DFT results

monoclinic intermetallic In$_2$SnBi$_2$ [C2/m], (100) plane strained biaxially by +1%, remaining dimensions unchanged
functional: HSE06
remark: doubtful
N(E) within ~0.2 eV of E$_F$: 0.390 states/eV per atom

cubic niobium aluminum carbide (Nb$_3$AlC) [Pm$\bar{3}$m]
functional: r2SCAN
ρ$_{calc}$: 6.686 g/cm^3
average nearest-neighbor distance: 2.322 Å
unit-cell edge length a: 4.289 Å
average of the 2 shortest interatomic distances from the Nb site: 2.145 Å

Mg4GaSn [P4/mmm]
functional: vdW-DF2
N(E) within ~0.2 eV of E$_F$: 0.370 states/eV per atom

Cd2Ni3Si [R-3m]
functional: PET-OMat-S (machine-learned potential)
elastic constant C$_{44}$: 56.49 GPa
Poisson's ratio (Voigt–Reuss–Hill average): 0.309
longitudinal wave velocity of the polycrystalline aggregate: 5.072 km s⁻¹
polycrystalline transverse sound velocity: 2.666 km s⁻¹
θ$_D$ from the mean sound velocity: 368.7 K

monoclinic NaC$_2$O$_2$ [C2/m]
functional: AM05
remark: doubtful
cell volume per atom: 13.3 Å3/atom

tetragonal beryllium lead nitride (BePbN$_2$) [I$\bar{4}$2d]
functional: MACE-MPA-0 (machine-learned potential)
bulk modulus B$_0$: 156 GPa

orthorhombic ordered Hg$_{0.25}$Mg$_{0.75}$Te [Amm2], uniaxial strain ∥ [001]: +1%
functional: LDA
cell volume per atom: 33.4 Å3/atom

trigonal BaVPO$_6$ [P312], same cell size and shape as BaVAsO$_6$
functional: PBEsol+U
relative permittivity ε$_r$ (electronic contribution, averaged over directions): 4.527
orientationally averaged refractive index in the long-wavelength limit: 2.127

Ca3GaN3 [P4/mmm]
functional: HSE06
bulk modulus B$_0$: 76 GPa

monoclinic Ba$_2$SrIn$_2$AsP$_3$ [Cm]
functional: PET-MAD-S 1.6 (machine-learned potential)
cell volume per atom: 28.7 Å3/atom

ZnGa2SiAs4 [I-42m]
functional: HISS
remark: without LO-TO splitting
maximum zone-center phonon frequency (no LO-TO splitting): 410 cm^-1

orthorhombic ordered Cs$_{0.5}$Rb$_{1.5}$CuO$_2$ [Amm2]
functional: r2SCAN+rVV10
largest on-site spin moment: 0.417 μ_B